First-principles data

When a Sb_S center (site 2 of 3) in Hf3Sn2S3Se7 (P3m1, No. 156) (1 in 9) is calculated with PET-OMat-S (machine-learned potential) (remark: doubtful: it includes the strain energy of another functional's geometry), the substitution energy is 3.08 eV.
When a Sn_Cr center (next to 4 Cr and 4 Ti) in TiCr2Mn intermetallic (F-43m, No. 216) (1 in 16) is calculated with r2SCAN-L (remark: doubtful: it includes the strain energy of another functional's geometry), the substitution energy is 0.98 eV.
We ran MACE-MPA-0 (machine-learned potential) on a Ga_Al center in MnIr3Al2 intermetallic (P4/mmm, No. 123) (1 in 8) and found that its substitution energy is 1.03 eV.
We ran MACE-MPA-0 (machine-learned potential) on a Fe_Ru center in TaRuPd2 intermetallic (P4/mmm, No. 123) (1 in 8) and found that its substitution energy is 0.44 eV.
When In substituting for Pd in PtPd3Ga4 (R3) (1 in 12) is calculated with PET-OMat-S (machine-learned potential), the substitution energy is 1.85 eV.
When a Na_V center in AlB2-type VB2 (P6/mmm, No. 191) (1 in 8) is calculated with rMS-RPBEl (remark: doubtful: it includes the strain energy of another functional's geometry), the substitution energy is 3.77 eV.
When Co substituting for Mn in MnPd3Al4 (P4/mmm) (1 in 4) is calculated with r²SCAN (remark: doubtful), the substitution energy is 0.07 eV.
We ran OFR2 on an Ir_Sb center (3-fold site) in Sb4Te3 (R-3m, No. 166) (1 in 16) (remark: doubtful: it includes the strain energy of another functional's geometry) and found that its substitution energy is 0.67 eV.